Crystal, Symmetry, Method, Remark, Energy of mixing from Pb2Sn2SeTe3 and Pb2Sn2SeS3 in the Cmmm structure [meV/atom]
Pb4Sn4Se2TeS5, Immm, DFT (LDA), doubtful: it includes the strain energy of another functional's geometry, 24.02